{"formula": "ScAgZnSn", "sg": "Pmmm", "xc": "r2SCAN meta-GGA", "B_0 [GPa]": 83}
{"formula": "CsRbAuSb", "sg": "P2_1/m", "xc": "r2SCAN+rVV10", "volume [Å³ per atom]": 38.7}